Computed values

Formula & Symmetry & Case & Method & Remark & Formation energy of a pair of neighbouring anti-site defects [eV] \\
\hline
SrAg4Sb2 & R-3m & Ag and Sb on each other's sites, charge: 0 & r2SCAN & - & 1.69 \\
Ti4GeSi7 & P-1 & Ge and Si on each other's sites, charge: 0 & r2SCAN & - & -0.01 \\
V5Se4 & C2/m & Se and V on each other's sites, charge: 0 & r2SCAN & - & 4.75 \\
pyrite-type copper diselenide & - & Cu and Se on each other's sites, charge: 0 & r2SCAN & - & 1.78 \\
NiAs-type cobalt monoantimonide & - & Co and Sb on each other's sites, charge: 0 & r2SCAN & - & 4.80 \\
Cu2ScO4 & #88 & Cu and Sc on each other's sites, charge: 0 & r2SCAN & - & 2.52 \\
YIrGe2 & #71 & Ge and Ir on each other's sites, charge: 0 & r2SCAN & - & 2.15 \\
NaMgAs & #129 & Mg and Na on each other's sites, charge: 0 & r2SCAN & - & 1.54 \\
Zr6CuBi2 & P-62m & Bi and Cu on each other's sites, charge: 0 & r2SCAN & - & 1.55 \\
NiZnSn & #216 & Sn and Zn on each other's sites, charge: 0 & r2SCAN & - & 0.62 \\
GeSb2Te4 & R3m & Ge and Sb on each other's sites, charge: 0 & r2SCAN+rVV10 & - & -0.11 \\
LaB2C2 & P4/mbm & B and La on each other's sites, charge: 0 & r2SCAN & ends as another defect, in which an exchanged atom lies far from the site that it was given & 10.71 \\
Sc2SbS & #62 & Sb and Sc on each other's sites, charge: 0 & r2SCAN & - & 8.55 \\
CaLu2O4 & Pnma & Ca and Lu on each other's sites, charge: 0 & r2SCAN & - & 0.76 \\
Y2Pt4GaSn3 & P-4m2 & Ga and Sn on each other's sites, charge: 0 & r2SCAN & - & -0.39 \\
Sc2Fe3Si & #194 & Fe and Si on each other's sites, charge: 0 & r2SCAN & - & 1.25 \\
yttrium carbodiimide & #12 & C and N on each other's sites, charge: 0 & r2SCAN & - & 2.80 \\
Mn5Si3-type Zr5Si3 & - & Si and Zr on each other's sites, charge: 0 & r2SCAN & - & 4.86 \\
AuCu3-type ScIn3 & - & In and Sc on each other's sites, charge: 0 & r2SCAN & - & 1.68 \\
orthorhombic PdSn & - & Pd and Sn on each other's sites, charge: 0 & r2SCAN & - & 2.20 \\
Sc2ZrN2 & #71 & Sc and Zr on each other's sites, charge: 0 & r2SCAN & - & 0.02 \\
Ca4In2N & #141 & Ca and In on each other's sites, charge: 0 & r2SCAN & - & 2.95 \\
pyrite-type GeN2 & - & Ge and N on each other's sites, charge: 0 & r2SCAN & ends as another defect, in which an exchanged atom lies far from the site that it was given & 8.17 \\
MgGeTeO6 & #163 & Ge and Te on each other's sites, charge: 0 & r2SCAN & - & 1.37 \\
Sc3Pd12Sn & #123 & Sc and Sn on each other's sites, charge: 0 & r2SCAN & - & -0.02 \\
Ag2ZnSiS4 & #7 & Ag and Zn on each other's sites, charge: 0 & r2SCAN & - & 0.52 \\
CaGa & #63 & Ca and Ga on each other's sites, charge: 0 & r2SCAN & - & 2.29 \\
MoNiP & P-62m & Mo and Ni on each other's sites, charge: 0 & r2SCAN & - & 1.39 \\
Sm4Mg3Co2 & #10 & Mg and Sm on each other's sites, charge: 0 & r2SCAN & - & 0.89 \\
CeRh3 & #221 & Ce and Rh on each other's sites, charge: 0 & r2SCAN & - & 2.83 \\
Nb4Cr2Si5 & Ibam & Cr and Nb on each other's sites, charge: 0 & r2SCAN & - & 0.38 \\
ordered TiGe0.5Si1.5 & #20 & Ge and Si on each other's sites, charge: 0 & r2SCAN & - & -0.03 \\